First-principles data

## Pd3Cd (P63/mmc), (0001) surface
RPBE results
RPBE ΔE_ads(*O): 1.58 eV
ΔE_ads(OH) at the RPBE level: 0.72 eV
RPBE ΔΔE_ads (O − OH): 0.86 eV

## InAl2As3 (#31), (0 1 0) surface
RPBE results
RPBE ΔE_ads(*O): 1.39 eV
RPBE ΔE_ads(*S): 0.11 eV
RPBE adsorption energy difference E_ads(O) − E_ads(S): 1.28 eV

## Ni3PtN (#221), (1 0 0) surface
RPBE results
RPBE ΔE_ads(*O): 0.92 eV
ΔE_ads(CO) at the RPBE level: -1.64 eV
RPBE ΔΔE_ads (O − CO): 2.56 eV

## Mg4Co2Rh5P6 (#139), (1 1 1) surface
RPBE results
RPBE ΔE_ads(*O): -0.07 eV
ΔE_ads(CO) at the RPBE level: -1.29 eV
RPBE ΔΔE_ads (O − CO): 1.23 eV

## NaCo2O4 (#166), (0001) surface
RPBE results
RPBE ΔE_ads(*O): 3.31 eV

## fluorite-type nickel disilicide, (1 1 1) surface
RPBE results
RPBE ΔE_ads(*O): 0.39 eV
ΔE_ads(CO) at the RPBE level: 0.01 eV
RPBE ΔΔE_ads (O − CO): 0.38 eV

## NiInRh2O6 (#146), (0001) surface, slab: large
RPBE results
RPBE ΔE_ads(*O): 2.67 eV
ΔE_ads(OOH) at the RPBE level: 3.63 eV
RPBE ΔΔE_ads (O − OOH): -0.96 eV

## CsBa4Si5 (#63), (0 1 0) surface
RPBE results
remark: relaxed again to a b axis 8% longer than its try's
RPBE ΔE_ads(*O): -1.60 eV

## Pd3Se2 (R32), (10-11) surface
RPBE results
RPBE ΔE_ads(*O): 2.20 eV
ΔE_ads(OOH) at the RPBE level: 4.24 eV
RPBE ΔΔE_ads (O − OOH): -2.05 eV

## Co3Pt (#10), (0 0 1) surface, slab: large
RPBE results
RPBE ΔE_ads(*O): 1.01 eV

## Mo19Si5B16 (#115), (0 0 1) surface
RPBE results
RPBE ΔE_ads(*O): -0.05 eV

## Na2Pt2In (P-3m1), (0001) surface
RPBE results
remark: relaxed again to a volume 9% larger than its try's
RPBE ΔE_ads(*O): 0.66 eV
ΔE_ads(CO) at the RPBE level: -1.27 eV
RPBE ΔΔE_ads (O − CO): 1.93 eV

## Rh4Pd2Be5 (#139), (0 0 1) surface
RPBE results
RPBE ΔE_ads(*O): 1.81 eV
RPBE ΔE_ads(*N): 1.22 eV
RPBE adsorption energy difference E_ads(N) − E_ads(O): -0.59 eV

## HfNi6InGa6 (#166), (11-20) surface
RPBE results
remark: relaxed again to a volume 8% larger than its try's
RPBE ΔE_ads(*O): -1.11 eV

## CoNiSi (#26), (1 3 0) surface
RPBE results
RPBE ΔE_ads(*O): -0.24 eV
RPBE ΔE_ads(*C): 1.82 eV
RPBE adsorption energy difference E_ads(C) − E_ads(O): 2.06 eV

## YPd2Cu6Au4 (Immm), (001) surface
RPBE results
RPBE ΔE_ads(*O): 0.30 eV
ΔE_ads(CO) at the RPBE level: -0.98 eV
RPBE ΔΔE_ads (O − CO): 1.28 eV

## YPd4Cu (I4/mmm), (116) surface
RPBE results
RPBE ΔE_ads(*O): 0.39 eV
ΔE_ads(CO) at the RPBE level: -1.66 eV
RPBE ΔΔE_ads (O − CO): 2.05 eV

## FeNiB (C2), (001) surface
RPBE results
RPBE ΔE_ads(*O): -0.65 eV

## Mo2SiB2 (I-4m2), (001) surface
RPBE results
RPBE ΔE_ads(*O): -0.35 eV

## CoNi2 (#194), (0001) surface, slab: large
RPBE results
RPBE ΔE_ads(*O): 0.51 eV

## Pd6Hg2Sb (#65), (0 1 0) surface
RPBE results
RPBE ΔE_ads(*O): 2.59 eV
ΔE_ads(OOH) at the RPBE level: 4.36 eV
RPBE ΔΔE_ads (O − OOH): -1.77 eV

## iridium diboride (#59), (1 1 0) surface
RPBE results
RPBE ΔE_ads(*O): 0.23 eV
ΔE_ads(CO) at the RPBE level: -1.14 eV
RPBE ΔΔE_ads (O − CO): 1.38 eV

## Mn2Pd5In (Pbam), (041) surface
RPBE results
RPBE ΔE_ads(*O): 0.71 eV
ΔE_ads(CO) at the RPBE level: -1.37 eV
RPBE ΔΔE_ads (O − CO): 2.08 eV

## MgNi26Pd2In8Ga3N8 (Pm), (001) surface
RPBE results
RPBE ΔE_ads(*O): 0.87 eV
ΔE_ads(CO) at the RPBE level: -0.92 eV
RPBE ΔΔE_ads (O − CO): 1.79 eV

## Pd4Pt4Bi (#139), (3 0 1) surface
RPBE results
RPBE ΔE_ads(*O): 1.51 eV
ΔE_ads(OH) at the RPBE level: 0.77 eV
RPBE ΔΔE_ads (O − OH): 0.74 eV

## Sr2LaIn5As6 (#156), (11-20) surface
RPBE results
RPBE ΔE_ads(*O): -0.19 eV
ΔE_ads(OH) at the RPBE level: -1.00 eV
RPBE ΔΔE_ads (O − OH): 0.81 eV

## BiPdTe (#198), (1 0 0) surface
RPBE results
RPBE ΔE_ads(*O): 1.32 eV
ΔE_ads(OH) at the RPBE level: 0.60 eV
RPBE ΔΔE_ads (O − OH): 0.72 eV

## Ba2Pd3PtTl2In2 (#6), (1 1 -2) surface
RPBE results
RPBE ΔE_ads(*O): 0.33 eV
ΔE_ads(CO) at the RPBE level: -1.06 eV
RPBE ΔΔE_ads (O − CO): 1.39 eV

## ordered RhIn0.5Al0.5 (#225), (1 1 0) surface
RPBE results
RPBE ΔE_ads(*O): 0.24 eV
ΔE_ads(CO) at the RPBE level: -1.54 eV
RPBE ΔΔE_ads (O − CO): 1.78 eV

## NbNi3 (#194)
RPBE results
RPBE ΔE_ads(*O): -0.70 eV

## Ti4Au2SiN2 (#194), (0001) surface, slab: large
RPBE results
RPBE ΔE_ads(*O): 2.34 eV

## Ta5Ag (#65), (1 1 0) surface
RPBE results
RPBE ΔE_ads(*O): -2.64 eV